DFT results

* initial complex formed between Sn(CH₃O)Cl and CH₃OH in the gas phase before protolytic cleavage to Sn(CH₃O)₂ and HCl, singlet: ωB97M-V//ωB97X-D3(BJ) (remark: not checked against measurements) ΔH_298 with respect to the isolated reactants -59.4 kJ/mol
* reactant complex of the gas-phase ligand exchange RhCl3 + Al(N(CH3)2)3 → Rh(N(CH3)2)Cl2 + Al(N(CH3)2)2Cl, singlet: ωB97M-V//ωB97X-D3(BJ) (remark: not checked against measurements; a ground state's spin is unsure) ΔH_298 with respect to the isolated reactants -142.0 kJ/mol
* product complex (PC) for the abstraction ReF₆(g) + SiCl₃(g) → ReF₅(g) + SiCl₃F(g), triplet: r2SCAN-D4//ωB97X-D3(BJ) (remark: not checked against measurements; strong spin-orbit coupling is left out) ΔH_298 with respect to the isolated reactants -259.3 kJ/mol
* product complex of the gas-phase ligand exchange Ti(N(CH3)2)2Cl2 + Al(CH3)3 → Ti(N(CH3)2)(CH3)Cl2 + Al(N(CH3)2)(CH3)2, singlet: PW6B95-D3(BJ)//ωB97X-D3(BJ) (remark: not checked against measurements) ΔH_298 with respect to the isolated reactants -103.6 kJ/mol
* reactant complex of the gas-phase abstraction Ru(cod)(CO)3 + H → Ru(cyclo[CH2CH2CHCHCH2CHCHCH])(CO)3 + H2, doublet; cod: 1,5-cyclooctadiene: r2SCAN-D4//ωB97X-D3(BJ) (remark: not checked against measurements) ΔH_298 with respect to the isolated reactants -107.3 kJ/mol
* reactant complex of the gas-phase abstraction Al(CH3CH(CH3)O)(CH3)2 + O → Al(CH3C(CH3)O)(CH3)2 + OH, triplet: r2SCAN-D4//ωB97X-D3(BJ) (remark: not checked against measurements) ΔH_298 with respect to the isolated reactants -186.2 kJ/mol
* intermediate of the gas-phase ligand exchange Ti(CH3CH(CH3)O)4 + BH3 → TiH(CH3CH(CH3)O)3 + BH2OCH(CH3)2, singlet, with both the old and the new bonds: PW6B95-D3(BJ)//ωB97X-D3(BJ) (remark: not checked against measurements) ΔH_298 with respect to the isolated reactants -123.2 kJ/mol
* product complex (PC) for the ligand exchange Ta(CH₃)₄Cl(g) + Al(CH₃)₃(g) → Ta(CH₃)₅(g) + Al(CH₃)₂Cl(g), singlet: r2SCAN-D4//ωB97X-D3(BJ) (remark: not checked against measurements) ΔH_298 with respect to the isolated reactants -41.0 kJ/mol
* initial complex formed between Al(C₂H₅)(OH)₂ and H₂O in the gas phase before protolytic cleavage to Al(OH)₃ and C₂H₆, singlet: ωB97M-V//ωB97X-D3(BJ) (remark: not checked against measurements) ΔH_298 with respect to the isolated reactants -79.0 kJ/mol
* reactant complex of the gas-phase abstraction Ru(PhEt)(chd) + F → Ru(cyclo[CH2CHCHCHCHCH])(PhEt) + HF, doublet; PhEt: ethylbenzene, chd: 1,3-cyclohexadiene: ωB97M-V//ωB97X-D3(BJ) (remark: not checked against measurements) ΔH_298 with respect to the isolated reactants -242.0 kJ/mol
* product complex (PC) for the ligand exchange MoO₂Br₂(g) + GeH₄(g) → MoH(O)₂Br(g) + GeH₃Br(g), singlet: ωB97M-V//ωB97X-D3(BJ) (remark: not checked against measurements) ΔH_298 with respect to the isolated reactants 35.6 kJ/mol
* reactant complex of the gas-phase ligand exchange PtH(CH3)(cod) + AlH3 → PtH2(cod) + AlH2(CH3), singlet; cod: 1,5-cyclooctadiene: r2SCAN-D4//ωB97X-D3(BJ) (remark: not checked against measurements) ΔH_298 with respect to the isolated reactants -115.6 kJ/mol
* reactant complex of the gas-phase ligand exchange MgCp2 + AlCl3 → MgCpCl + AlCpCl2, singlet: ωB97M-V//ωB97X-D3(BJ) (remark: not checked against measurements) ΔH_298 with respect to the isolated reactants -83.5 kJ/mol
* the reactant complex of the gas-phase silylation Cu(P(CH3)3)(acac) + Si2H6 → Cu(P(CH3)3)(SiH3) + SiH3OC(CH3)(CHC(CH3)(O)), singlet; acac: acetylacetonate: PBE0-D3(BJ)//ωB97X-D3(BJ) (remark: not checked against measurements) ΔH_298 with respect to the isolated reactants -28.3 kJ/mol
* precursor complex for gas-phase protolysis, Ta(N(CH₃)₂)5 + HCOOH → Ta(N(CH₃)₂)4(HCOO) + HN(CH₃)₂, singlet: r2SCAN-D4//ωB97X-D3(BJ) (remark: not checked against measurements) ΔH_298 with respect to the isolated reactants -42.9 kJ/mol
* entrance complex for the ZrF₃ + GeH₃F abstraction channel of the gas-phase ZrF₄ + GeH₃ reaction, doublet: PBE0-D3(BJ)//ωB97X-D3(BJ) (remark: not checked against measurements) ΔH_298 with respect to the isolated reactants -13.6 kJ/mol
* exit-channel complex of the protolysis RuF₅(g) + HI(g) → RuF₄I(g) + HF(g), quartet: ωB97M-V//ωB97X-D3(BJ) (remark: not checked against measurements) ΔH_298 with respect to the isolated reactants -129.6 kJ/mol
* initial complex formed between Al(CH₃O)Cl₂ and CH₃OH in the gas phase before protolytic cleavage to Al(CH₃O)₂Cl and HCl, singlet: PBE0-D3(BJ)//ωB97X-D3(BJ) (remark: not checked against measurements) ΔH_298 with respect to the isolated reactants -118.4 kJ/mol
* intermediate of the gas-phase ligand exchange Sc(N(CH3)2)3 + AlCl3 → Sc(N(CH3)2)2Cl + Al(N(CH3)2)Cl2, singlet, with both the old and the new bonds: PBE0-D3(BJ)//ωB97X-D3(BJ) (remark: not checked against measurements) ΔH_298 with respect to the isolated reactants -272.2 kJ/mol
* product complex (PC) for the ligand exchange Rh(CH₃)₃F₃(g) + Al(CH₃)₃(g) → Rh(CH₃)₄F₂(g) + Al(CH₃)₂F(g), doublet: ωB97M-V//ωB97X-D3(BJ) (remark: not checked against measurements; a species has a lower, rearranged form) ΔH_298 with respect to the isolated reactants -353.3 kJ/mol
* product complex that precedes separation into MoOBr₂ and Si(O)(NH₂)₃ in the vapor-phase MoO₂Br₂ + Si(NH₂)₃ reaction, doublet; second reactant: a molecular model of a K centre, which is a threefold Si with an unpaired electron; surface modeled: silicon nitride: PBE0-D3(BJ)//ωB97X-D3(BJ) (remark: not checked against measurements) ΔH_298 with respect to the isolated reactants -357.3 kJ/mol
* reactant complex (RC) for YCl₃ + (CH₃)₃CNH₂ → Y((CH₃)₃CNH)Cl₂ + HCl (protolysis, gas phase), singlet: PBE0-D3(BJ)//ωB97X-D3(BJ) (remark: not checked against measurements) ΔH_298 with respect to the isolated reactants -165.2 kJ/mol
* entrance-channel complex of the gas-phase RhCl₃ + CH₃CH₂I → Rh(C₂H₅)Cl₃I oxidative addition, singlet: PBE0-D3(BJ)//ωB97X-D3(BJ) (remark: not checked against measurements; a ground state's spin is unsure) ΔH_298 with respect to the isolated reactants -88.8 kJ/mol
* product complex of the gas-phase ligand exchange Co(Me-amd)2 + Al(CH3)3 → Co(Me-amd)(CH3) + Al(Me-amd)(CH3)2, quartet; Me-amd: N,N'-dimethylacetamidinate: r2SCAN-D4//ωB97X-D3(BJ) (remark: not checked against measurements) ΔH_298 with respect to the isolated reactants -171.4 kJ/mol